Crystal & Case & Theory & Electron affinity [eV] \\
\hline
monoclinic Ag$_{2}$CO$_{3}$(001) surface & slab thickness = 14.8 Å & DFT (LDA) & 5.60 \\